Computed values

Formula; Space group; Case; Theory; Remark; Result
InGa3Al2As6 (100) surface; C2, #5; 18.2 Å thin film; HSE; -; electron affinity 3.95 eV
ZrMo2N3; P63/mcm; -; PBEsol+DMFT; -; "largest lasting moment of a d shell in the paramagnet 0.156 μB; largest instantaneous moment of a d shell 1.680 μB"
ordered Sc0.2In0.8N (100) surface; I4/m, #87; 10.9 Å thin film; r²SCAN; -; "mean distance to the nearest neighbour 2.220 Å; distance between the film's outermost nuclei 10.31 Å; shortest distance between two atoms 2.135 Å"
Ti5CuSb3; P63/mcm; As substituting for Sb, 1 in 12; PBEsol+DMFT; -; "largest lasting moment of a d shell in the paramagnet 0.198 μB; largest instantaneous moment of a d shell 1.695 μB"
Ni4Si; I4/m, #87; -; HSEsol; -; computed band gap 0.00 eV
CaZnO2; Pnma, #62; neutral v(O) (5-fold site), 32-atom cell, μi = μi(pure element); SevenNet-l3i5 (machine-learned potential); -; defect formation energy 4.15 eV
CoPd2Cu3Sn2; Pmmm, #47; -; HISS; doubtful: it includes the strain energy of another functional's geometry; energy of mixing from Co3Cu3Sn2 and Pd3Cu3Sn2 in the Pmmm structure 181.8 meV/atom
Nb2MoCo (110) surface; P4/mmm, #123; 6.7 Å thin film; GGA-PBEsol; -; net moment 0.06 μB/atom
Ga2SnI6; R3; -; rVV10; -; energy of formation -0.83 eV/atom
ordered Hg0.5Zn0.5Te; P6_3mc, #186; Al(Zn), 1 of 8 replaced; r²SCAN; doubtful; substitution energy 0.83 eV
Ba2GeO2Te2; P2_1/m, #11; -; GGA-PBEsol; -; shortest distance between two atoms 1.804 Å
RhSbSe4; -; two-dimensional structure; r²SCAN; -; electron affinity 4.95 eV
Ca2Ag; -; film, in (10-10) orientation,, approx. thickness 7 Å, Mg instead of the outermost Ca; SCAN+rVV10; -; density of states within about 0.2 eV of the Fermi level 0.703 states/eV per atom
SnSTe; R3m, #160; Hf(Sn) (3-fold site), 1 of 8 replaced; AM05; -; density of states within about 0.4 eV of the Fermi level 0.348 states/eV per atom
BaSrIn; -; film, in (110) orientation,, roughly 14 angstroms thick; GGA-PBEsol; -; "lattice constant a 5.759 Å; lattice constant b 8.144 Å; mean distance to the nearest neighbour 3.448 Å; height between the outermost atoms 11.59 Å"
NiSn2; Pnma; -; HISS; -; computed band gap 0.00 eV